Calculated properties

Crystal; Space group; Case; Functional; Result
Sn5Si3; P1, no. 1; biaxial ε∥ = -1.6%, (001) plane; PBEsol; "longest center-to-vertex distance in the Sn coordination polyhedron 3.076 Å; relative change in the (001) interplanar spacing 1.364 %"
SnSiO4; Pmmm, no. 47; -; PBE; longest center-to-vertex distance in the Sn coordination polyhedron 2.097 Å
SnO; Cmc21, no. 36; at p = 1 GPa; PBE+D3(BJ); "longest center-to-vertex distance in the Sn coordination polyhedron 2.417 Å; ΔV/V0 -3.318 %"
SnGeSi2O8; Pm, no. 6; biaxial ε∥ = -0.75%, (100) plane; r2SCAN; "longest center-to-vertex distance in the Sn coordination polyhedron 2.072 Å; relative change in the (100) interplanar spacing 0.766 %"
AuSn8Sb; C222; +1.5% biaxial strain in the (100) plane; PBE; "longest center-to-vertex distance in the Sn coordination polyhedron 3.410 Å; relative change in the (100) interplanar spacing -1.647 %"
SnGeO2; Cmc21; -; rev-vdW-DF2; longest center-to-vertex distance in the Sn coordination polyhedron 2.472 Å
SnGeO4; Cmmm; +1.6% uniaxial strain along [100]; PBE; "longest center-to-vertex distance in the Sn coordination polyhedron 2.116 Å; ⟨ε⊥⟩ -0.242 %"
AuCu2Sn; Amm2, no. 38; biaxial ε∥ = +0.5%, (001) plane; PBE; "longest center-to-vertex distance in the Sn coordination polyhedron 3.117 Å; relative change in the (001) interplanar spacing -0.891 %"
Ni3AgCu2Sn2; Cmmm, no. 65; biaxial ε∥ = -0.8%, (100) plane; PBE; "longest center-to-vertex distance in the Sn coordination polyhedron 2.926 Å; relative change in the (100) interplanar spacing 0.992 %"
Hg4SnGeSe8; C2, no. 5; under uniaxial strain of +2.4% in the [010] direction; PBE; "longest center-to-vertex distance in the Sn coordination polyhedron 2.586 Å; ⟨ε⊥⟩ -0.611 %"
Sn2WMoS8; Pmm2, no. 25; biaxial ε∥ = -1.5%, (100) plane; rVV10; "longest center-to-vertex distance in the Sn coordination polyhedron 2.798 Å; relative change in the (100) interplanar spacing 0.662 %"
SnSi3O8; P2/m, no. 10; under uniaxial strain of -0.75% in the [001] direction; PBEsol; "longest center-to-vertex distance in the Sn coordination polyhedron 2.072 Å; ⟨ε⊥⟩ 0.254 %"
BaSnO3; Imma, no. 74; under uniaxial strain of -0.8% in the [001] direction; PBEsol; longest center-to-vertex distance in the Sn coordination polyhedron 2.068 Å
SnSi2Ge3; Cc, no. 9; biaxial ε∥ = -1.5%, (001) plane; r2SCAN; "longest center-to-vertex distance in the Sn coordination polyhedron 2.607 Å; relative change in the (001) interplanar spacing 0.577 %"
TiSn3Se8; C2/m; +2% biaxial strain in the (100) plane; r2SCAN+D3(BJ); "longest center-to-vertex distance in the Sn coordination polyhedron 2.759 Å; relative change in the (100) interplanar spacing -2.332 %"
GeSn3Si2N8; C2, no. 5; biaxial ε∥ = +1.5%, (001) plane; PBEsol; "longest center-to-vertex distance in the Sn coordination polyhedron 2.073 Å; relative change in the (001) interplanar spacing -0.828 %"
Ag2CuSn; P21/m; -2.25% biaxial strain in the (010) plane; r2SCAN; "longest center-to-vertex distance in the Sn coordination polyhedron 3.214 Å; relative change in the (010) interplanar spacing 2.689 %"
SnGe2N4; Imma, no. 74; biaxial ε∥ = +1.5%, (001) plane; PBE; "longest center-to-vertex distance in the Sn coordination polyhedron 2.168 Å; relative change in the (001) interplanar spacing -1.216 %"
Sn2Ge3S2Te3; Cm; -0.8% uniaxial strain along [010]; r2SCAN; "longest center-to-vertex distance in the Sn coordination polyhedron 3.351 Å; ⟨ε⊥⟩ 0.338 %"
SnGe2Si3N8; Pm; -2.4% biaxial strain in the (010) plane; PBE; "longest center-to-vertex distance in the Sn coordination polyhedron 2.030 Å; relative change in the (010) interplanar spacing 0.887 %"
Ba2TiSnO6; Amm2; -; PBEsol; longest center-to-vertex distance in the Sn coordination polyhedron 2.084 Å
Ni3Sn2Bi2; C2/m, no. 12; biaxial ε∥ = -1.5%, (001) plane; PBEsol; "longest center-to-vertex distance in the Sn coordination polyhedron 2.809 Å; relative change in the (001) interplanar spacing 1.593 %"
K2BaSnO4; C2/m, no. 12; biaxial ε∥ = +2.4%, (100) plane; PBEsol; "longest center-to-vertex distance in the Sn coordination polyhedron 2.260 Å; relative change in the (100) interplanar spacing -1.015 %"
Pb2TiSnO6; Pmm2, no. 25; biaxial ε∥ = +0.5%, (001) plane; PBE; "longest center-to-vertex distance in the Sn coordination polyhedron 2.208 Å; relative change in the (001) interplanar spacing -0.910 %"
SnSi11; Cm, no. 8; biaxial ε∥ = -1.5%, (001) plane; PBEsol; "longest center-to-vertex distance in the Sn coordination polyhedron 2.529 Å; relative change in the (001) interplanar spacing 1.149 %"
AuCuPb4Sn4; C2; +2% biaxial strain in the (001) plane; PBE; "longest center-to-vertex distance in the Sn coordination polyhedron 3.538 Å; relative change in the (001) interplanar spacing -1.883 %"
Co3Ag3Sn2; Pmm2, no. 25; biaxial ε∥ = -2%, (100) plane; PBE; "longest center-to-vertex distance in the Sn coordination polyhedron 3.006 Å; relative change in the (100) interplanar spacing 1.958 %"
Ge9Sn2Si; Cm, no. 8; under uniaxial strain of +1.5% in the [001] direction; LDA; "longest center-to-vertex distance in the Sn coordination polyhedron 2.610 Å; ⟨ε⊥⟩ -0.344 %"
Sn2SSe; Pmm2, no. 25; -; PBE; longest center-to-vertex distance in the Sn coordination polyhedron 3.249 Å
SnMoO4; Cmmm, no. 65; biaxial ε∥ = +1.5%, (001) plane; PBE; "longest center-to-vertex distance in the Sn coordination polyhedron 2.144 Å; relative change in the (001) interplanar spacing -0.988 %"
Ti2Sn2S5Se3; Pm, no. 6; under uniaxial strain of -0.8% in the [100] direction; r2SCAN+D3(BJ); "longest center-to-vertex distance in the Sn coordination polyhedron 2.662 Å; ⟨ε⊥⟩ 0.266 %"
HfSnS2Se2; P2/m, no. 10; biaxial ε∥ = -1.5%, (100) plane; PBE+D3(BJ); "longest center-to-vertex distance in the Sn coordination polyhedron 2.729 Å; relative change in the (100) interplanar spacing 2.095 %"